Computed values

Se4O9 (space group R-3), -1% biaxial strain in the (0001) plane by MACE-MPA-0+D3(BJ) (machine-learned potential) → volume 13.1 Å³/atom
trigonal Nb3WSe4Te4 (space group P3m1) by rVV10 → energy of formation -0.45 eV/atom
tetragonal barium zinc silicide (BaZn3Si) (space group I4mm) by DFT (r2SCAN) (remark: doubtful: two programs disagree under PBEsol) → density 5.714 g/cm³, mean distance to the nearest neighbour 2.750 Å, mean distance from the Zn site to its first shell of neighbours 2.617 Å
Ti4InC2S (space group P-6m2) by DFT (PBEsol) → elastic constant C33 303.0 GPa, elastic constant C44 119.8 GPa, Poisson's ratio (Hill average) 0.196, longitudinal speed of sound in a polycrystal 7.568 km/s, transverse speed of sound in a polycrystal 4.652 km/s, elastic Debye temperature 643.7 K
tetragonal titanium niobium silicide (TiNbSi) (space group P4/nmm) by DFT (PBEsol) → energy of formation -0.60 eV/atom
tetragonal CdNbNi2 intermetallic (space group P4/mmm), in the CdNbPt2 lattice by SevenNet-0 (machine-learned potential) → lowest optical phonon at the zone centre (negative if imaginary) 43.85 cm⁻¹
rhombohedral sodium bismuth titanium oxide (NaBiTi2O6) (space group R3) by r2SCAN+D3(BJ)-ATM → volume 11.6 Å³/atom
trigonal Sr2SCl2 (space group P-3m1) by HSE06+D3(BJ) → calculated smallest direct gap 5.118 eV